Computed values

zinc-blende InP [F-43m], O on P's site, charge 0, spin 1/2, about Td symmetry, nucleus: P with 4 In at 2.55 to 2.58 Å, 4.09 Å from the atom with the most spin, mean of 12 alike
functional: r²SCAN on HSE06 geometries
site spin magnetisation (Voronoi-cell integration): 0.023 electrons